Task: estimate the r²SCAN+U result for a Mo2Y5O12(10-1) slab (space group C2).
Answer: ΔE_H* (anion site) -0.79 eV

Task: estimate the r²SCAN+U result for a MoV3O6(01-12) slab (space group R3).
Answer: ΔE_H* (anion site) -0.01 eV